DFT results

Within DFT-HSE06, a (100) film of TiNiSi2 (about 11 Å thick (on the ordered crystal's own axes)) is found to have a calculated band gap E$_{g}$ of 0.0 eV.

Y$_{2}$IrIn intermetallic in P4/mmm was studied in HISS, where its calculated band gap E$_{g}$ equals 0.0 eV.

The point defect V$_{\mathrm{O}}^{×}$ (next to 1 Ga and 1 W) in copper gallium tungsten oxide (CuGaW$_{2}$O$_{8}$) in C2/c (supercell of 48 atoms) was studied in DFT-HSE06, where its calculated maximum bandgap in the neighbourhood of the Fermi energy equals 1.488 eV and its calculated electronic gap between occupied and empty levels equals 1.488 eV.

TiMo$_{3}$ intermetallic in Fm-3m was studied in DFT-HSE06, where its N(E) within ~0.4 eV of E$_{F}$ equals 0.687 states/eV per atom.

PdPt$_{3}$Te$_{7}$Se in P1 was studied in DFT-r2SCAN, where its atomic volume equals 24 Å³ per atom.

Fe$_{2}$Pd$_{8}$Ag intermetallic in C2/m was studied in DFT-PBEsol, where its lowest zone-center optical phonon frequency (negative if imaginary) equals 95.84 1/cm.

The (0 0 1) surface plane of IrSbTe in P2$_{1}$3 (t$_{film}$ = 6.4 Å) was studied in DFT (LDA), where its γ$_{surf}$ equals 1.3 J/m².

Within DFT-PBEsol, the point defect V$_{\mathrm{Mg}}^{×}$ in Mg$_{2}$Au$_{4}$AgAl intermetallic in R-3m (32-atom cell, chemical potentials of the pure elements) is found to have an E$_{f}$ of 1.5 eV.

The (1 1 0) surface plane of tungsten arsenide (WAs) in I4$_{1}$md (t$_{film}$ = 4.7 Å) was studied in r2SCAN+rVV10, where its work function equals 5.0 eV.

Sr$_{4}$Zn intermetallic in I4/m was studied in PET-MAD-S 1.6 (machine-learned potential), where its Voigt–Reuss–Hill shear modulus equals 5.24 GPa, its VRH-averaged elastic modulus E equals 13.75 GPa, its elastic stiffness constant C$_{11}$ equals 18.08 GPa, its elastic stiffness constant C$_{12}$ equals 11.13 GPa, its elastic stiffness constant C$_{13}$ equals 5.38 GPa and its elastic stiffness constant C$_{33}$ equals 30.36 GPa.

Within DFT-PBEsol, the (001) surface of Fe5Al6 in Immm (11.8 Å film) is found to have a γ$_{surf}$ of 2.1 J/m².

Measurements on undoped CdGeP2 (chalcopyrite, I-42d) find a band gap of 1.72 eV. Within PBEsol+D3(BJ), the point defect Pb$_{\mathrm{Ge}}$ in chalcopyrite CdGeP$_{2}$ (substitution level 1/8) is found to have a calculated maximum bandgap in the neighbourhood of the Fermi energy of 0.611 eV and a calculated electronic gap between occupied and empty levels of 0.611 eV.

The point defect C$_{\mathrm{i}}^{×}$ in iron germanide (Fe$_{2}$Ge$_{3}$) in P-4c2 (supercell of 40 atoms) was studied in DFT-PBEsol, where its net spin magnetization integrated over the cell equals 2 μ_B and its maximum spin magnetic moment on a single atom equals 0.409 μ_B.

Within DFT-PBEsol, the (0 1 0) surface plane of ScZr$_{2}$Au$_{6}$ intermetallic in C2/m (t$_{film}$ = 23.0 Å) is found to have a γ$_{surf}$ of 1.1 J/m².

Within PET-MAD-S 1.6 (machine-learned potential), W3GeSi5 in I4mm is found to have an atomic volume of 14 Å³ per atom.

Within r2SCAN+D3(BJ)-ATM, the (1 1 0) surface plane of TiNbWAl intermetallic in P4mm (t$_{film}$ = 6.9 Å) is found to have a N(E) within ~0.2 eV of E$_{F}$ of 0.858 states/eV per atom.